[rev-vdW-DF2] Pb2Bi2Se5 (P-3m1): frequency of the lowest Γ-point optical mode (negative values denote imaginary frequencies) = 28.05 cm^-1
[GGA-PBEsol] orthorhombic HgCd2SeTe2 (Imm2, no. 44), lattice fixed to that of HgZn2SeTe2: theoretical electronic band gap = 0.24 eV
[GGA-PBE] alpha-quartz germanium(IV) oxide (P3221, no. 154), (0001)-plane biaxial strain: +2.4%, cell clamped out of plane: static relative permittivity = 6.3 [experiment: unstrained GeO2 (phase not stated): static permittivity 7.44 (in the basal plane, 298 K, infrared)]
[r2SCAN+rVV10] trigonal tungsten niobium chromium nitride W2NbCrN4 (P3m1, no. 156), (0001) biaxial strain, ε = +2%: cell volume per atom = 10.0 Å³ per atom
[GGA-PBEsol] rhombohedral lead magnesium sulfide PbMg3S4 (R3m, no. 160), at p = 6 GPa: cell volume per atom = 22.7 Å³ per atom
[GGA-PBE] VCrSe2 (C2/m): electronic density of states near the Fermi level (within about 0.4 eV) = 0.629 states/eV per atom, maximum local spin moment = 3.413 μB
[HSE06@PBE] trigonal Ga2PAs (P3m1, no. 156), P3m1 site ordering, fraction of unlike pairs = 17%: theoretical electronic band gap = 1.74 eV [experiment: GaP0.5As0.5 (alloy, F-43m): band gap 2.05 eV]
[GGA-PBEsol] monoclinic Ge5Si2C3 (Cm, no. 8): cell volume per atom = 13.9 Å³ per atom
[GGA-PBEsol] GaAl2As3 (P3m1): ρ = 4.220 g/cm^3, mean nearest-neighbor separation = 2.456 Å, unit cell dimension a = 4.014 Å, c-axis length = 9.825 Å, average nearest-neighbor distance at the 4-coordinate As site = 2.458 Å
[GGA-PBEsol] tetragonal intermetallic WAl3 (I4/mmm, no. 139): electronic density of states near the Fermi level (within about 0.2 eV) = 0.667 states/eV per atom, mean Fermi speed = 3.897 10⁵ m/s
[GGA-PBEsol] orthorhombic barium strontium tin selenide BaSrSn2Se6 (Imm2, no. 44): frequency of the lowest Γ-point optical mode (negative values denote imaginary frequencies) = -60.95 cm^-1
[PBE+U] rhombohedral nickel lead oxide Ni4PbO8 (R-3m, no. 166): unit cell dimension a = 5.793 Å, c-axis length = 17.37 Å